We ran N12 on a neutral V_O center (site 3 of 3) in double perovskite NaLa2IrO6 (40-atom supercell, referenced to the pure elements) (remark: doubtful: it includes the strain energy of another functional's geometry) and found that its formation energy is 3.59 eV.